DFT results

Task: estimate the r²SCAN+rVV10 result for HgAs<sub>2</sub>S<sub>4</sub> (C2/m, monoclinic).
Answer: mean Bader charge (Hg) 0.57 e, mean Bader charge (As) 0.92 e and mean Bader charge (S) -0.60 e

Q: What does DFT (r2SCAN) give for La<sub>4</sub>YS<sub>5</sub> (I4/m, tetragonal)?
A: The mean Bader charge (La) is 1.55 e, the mean Bader charge (Y) is 1.81 e and the mean Bader charge (S) is -1.61 e.

Q: What does DFT (r2SCAN) give for Mn2Pt3Zn (P4/mmm)?
A: The mean Bader charge (Mn) is 0.97 e, the mean Bader charge (Pt) is -0.86 e and the mean Bader charge (Zn) is 0.63 e.

Q: What does DFT (r2SCAN) give for Y12Co6Si (Im-3)?
A: The mean Bader charge (Y) is 1.25 e, the mean Bader charge (Co) is -1.85 e and the mean Bader charge (Si) is -2.41 e.

Q: What does r²SCAN+rVV10 give for Rb<sub>3</sub>InBr<sub>6</sub> (P2<sub>1</sub>/c, monoclinic)?
A: The mean Bader charge (Rb) is 0.85 e, the mean Bader charge (In) is 1.56 e and the mean Bader charge (Br) is -0.68 e.

Q: What does DFT (r2SCAN) give for Ti<sub>6</sub>TaFe<sub>5</sub> (Immm, orthorhombic)?
A: The mean Bader charge (Ti) is 1.13 e, the mean Bader charge (Ta) is -0.74 e and the mean Bader charge (Fe) is -1.21 e.

Q: What does r²SCAN+rVV10 give for NpAsTe (P2<sub>1</sub>/m, monoclinic)?
A: The mean Bader charge (Np) is 1.58 e, the mean Bader charge (As) is -0.61 e and the mean Bader charge (Te) is -0.97 e.

Q: What does r²SCAN+rVV10 give for Rb<sub>2</sub>Mn<sub>3</sub>S<sub>4</sub> (Ibam, orthorhombic)?
A: The mean Bader charge (Rb) is 0.82 e, the mean Bader charge (Mn) is 1.12 e and the mean Bader charge (S) is -1.25 e.